transition state of the gas-phase protolysis Pt(CH3)2(NH2)Cp + NH3 → Pt(CH3)(NH2)2Cp + CH4, on the singlet potential energy surface by ωB97X-D3(BJ) => Pt-C distance (breaking bond) 2.33 Å, Pt-C Mayer bond order (breaking bond) 0.44, H-N distance (breaking bond) 1.41 Å, H-N Mayer bond order (breaking bond) 0.30, Pt-N distance (forming bond) 2.08 Å, Pt-N Mayer bond order (forming bond) 0.65
transition state of the gas-phase protolysis Pt(CH3)2(cod) + PH3 → Pt(CH3)(PH2)(cod) + CH4, singlet path, step 2 of 2; cod: 1,5-cyclooctadiene by ωB97X-D3(BJ) => Pt-C distance (bond that the reaction breaks) 2.25 Å, Pt-C Mayer bond order (bond that the reaction breaks) 0.54, H-P distance (bond that the reaction breaks) 2.89 Å, H-P Mayer bond order (bond that the reaction breaks) 0.00, Pt-P distance (bond that the reaction forms) 2.43 Å, Pt-P Mayer bond order (bond that the reaction forms) 0.81